Calculated properties

GGA-PBEsol run on ZnAgAu2Y2Mg2 [P-4m2, No. 115] finished: bulk modulus = 83 GPa
HSE run on Zn2CuNb [P4/mmm, No. 123] finished: bulk modulus = 129 GPa
GGA-PBEsol run on HfTeH2 [R3m] finished: bulk modulus = 101 GPa
PET-OMAD-S (machine-learned potential) run on BaKSb [P63/mmc, No. 194] finished: bulk modulus = 23 GPa